Within HSE06, an O vacancy near the interface of orthorhombic Hf₀.₅Zr₀.₅O₂(100) on amorphous SiO₂ (o-Hf₀.₅Zr₀.₅O₂, 1.8 Å from interface 2, 1×Hf + 2×Zr coordination) (remark: one site in one model; this method missed its lab check) is found to have an isotropic Zr-91 hyperfine coupling of the atom with the most spin (charge state +1) of -100.2 MHz.